DFT results

Task: estimate the r2SCAN+U result for monoclinic FeO6RuSr2 (#12).
Answer: volume 12 Å^3/atom

Q: What does r2SCAN+rVV10 give for monoclinic BiC (#12)?
A: The magnetization M is 0.0 μB/atom.

Task: estimate the r²SCAN result for hexagonal C2Cs12Te5 (#189).
Answer: formation energy -0.9 eV per atom

Q: What does r²SCAN give for rhombohedral CaNdNi6 (#160) (remark: 4f moments left out; the magnetic order is undecided)?
A: The magnetization M is 0.2 μB/atom.

Task: estimate the r²SCAN result for a (210) slab of tetragonal B2Mg2NiRh5 (#127).
Answer: surface energy σ 2.1 J m⁻²

Task: estimate the the RPA on the spins' coupling (on r2SCAN+U's orbitals) result for orthorhombic Co2H2O7Sr3 (#38).
Answer: RPA energy difference ΔE = E(AFM) − E(FM) -374 meV per magnetic atom

Q: What does r²SCAN give for orthorhombic Ca2CuMo (#59)?
A: The volume is 27 Å^3/atom.

Q: What does r2SCAN+U give for rhombohedral CrLiO2 (#166)?
A: The volume is 9 Å^3/atom.